{"compound": "GdNi2Si2", "space_group": "I4/mmm", "method": "r2SCAN meta-GGA", "bulk elastic modulus [GPa]": 142}
{"compound": "La3Y2Mg3", "space_group": "Immm", "method": "r2SCAN meta-GGA", "EFG Vzz (Y) [×10²¹ V/m²]": -2.66, "η of the EFG at Y": 0.99}
{"compound": "IrPd3B2", "space_group": "Pm", "method": "r2SCAN meta-GGA", "Ir 5d projected DOS at the Fermi level (states/eV per Ir atom)": 0.42, "Pd 4d projected DOS at the Fermi level (states/eV per Pd atom)": 0.17, "B 2p projected DOS at the Fermi level (states/eV per B atom)": 0.13}
{"compound": "Fe12NiGe3", "space_group": "Pm-3m", "method": "r2SCAN meta-GGA", "D(EF) [per eV per atom]": 0.65}
{"compound": "Na2H2P2O7·6H2O", "space_group": "C2/c", "method": "r2SCAN+rVV10", "hole effective mass mh* at 4° from [001] [m_e]": 5.9, "mh* (4° from a*) [m_e]": 43}
{"compound": "Tl3Pm2AcTe6", "space_group": "C2/m", "method": "r2SCAN+rVV10 shifted to the HSE06 gap", "zero-frequency electronic refractive index": 2.93, "electronic dielectric constant": 8.60, "optical constant n at 589 nm": 3.40, "birefringence in the long-wavelength limit": 0.020, "optical birefringence at 589 nm": 0.021, "photon energy at which the direct absorption coefficient reaches 1 μm⁻¹ [eV]": 2.29}
{"compound": "Rh5Ir7", "space_group": "C2/m", "method": "r2SCAN meta-GGA", "mean ε2 over 800–2500 nm (interband only, no Drude term)": 90}
{"compound": "Y8Pt3Te4S", "space_group": "R-3m", "method": "r2SCAN+rVV10", "absorption cross section per unit volume of a small sphere in water from 400 to 700 nm [μm²/μm³]": 10, "absorption cross section per unit volume of a small sphere in water from 700 to 1350 nm [μm²/μm³]": 15}
{"compound": "Hf4Ni2S", "space_group": "C2/m", "method": "r2SCAN meta-GGA", "absorption cross section per unit volume of a small sphere in water from 400 to 700 nm [μm²/μm³]": 16, "absorption cross section per unit volume of a small sphere in water from 700 to 1350 nm [μm²/μm³]": 4.9}
{"compound": "Fe5SiC", "space_group": "Cmc21", "method": "r2SCAN meta-GGA", "calculated band-gap energy [eV]": 0.0}
{"compound": "WTeBr9", "space_group": "P2_1/m", "method": "r2SCAN+U+rVV10", "largest magnetic moment from the spin density integrated over an atomic sphere [μ_B]": 0.74}
{"compound": "Fe2ZrI8", "space_group": "C2/m", "method": "r2SCAN+U+rVV10 shifted to the HSE06 gap", "calculated E_onset − Eg [eV]": 0.12, "photon energy at which the direct absorption coefficient reaches 10 μm⁻¹ [eV]": 2.87, "direct contribution to the absorption coefficient at 589 nm [per μm]": 0.00, "theoretical maximum power conversion efficiency of a 0.5 μm thick solar cell from direct absorption [%]": 12.7}
{"compound": "Gd2Cu2Tl", "space_group": "Cmmm", "method": "r2SCAN meta-GGA", "plasma frequency [eV]": 4.39, "root-mean-square Fermi velocity [×10⁵ m/s]": 4.89, "ρ·λ [×10⁻¹⁶ Ω m²]": 13.4, "lowest Drude plasma frequency [eV]": 3.45, "largest principal plasma frequency [eV]": 4.86, "product of resistivity and electron mean free path along the most favourable axis [×10⁻¹⁶ Ω m²]": 10.9}
{"compound": "CaGaAs", "space_group": "Cmcm", "method": "r2SCAN meta-GGA", "bulk elastic modulus [GPa]": 57}
{"compound": "Rh2InSn", "space_group": "I4/mmm", "method": "r2SCAN meta-GGA", "bulk elastic modulus [GPa]": 165}
{"compound": "Ba2Pt3CuSb4", "space_group": "P-4m2", "method": "r2SCAN meta-GGA", "mean atomic volume [Å³ per atom]": 24}